Simulation summary

compound, case, theory, remark, intensity-weighted centroid of the harmonic frequencies [1/cm]
"SiO2(101) (α-cristobalite, 4.9 single silanols/nm²)", "band of the antisymmetric deformation of CH3 bonded to C (mixed with the scissor of CH2 bonded to C and N; 2 modes per cell) at the reacting site before the step O-Hf(NEtMe)(OH)2* + H2O → O-Hf(OH)3* + HNEtMe (earlier: Hf(NEtMe)4 binds at O-H and loses NEtMe as HNEtMe, then H2O replaces the grafted group's NEtMe with OH, releasing HNEtMe (twice)), simulation cell of 1.6 nm²", rev-vdW-DF2, such values missed their lab check in r2SCAN+rVV10, 1440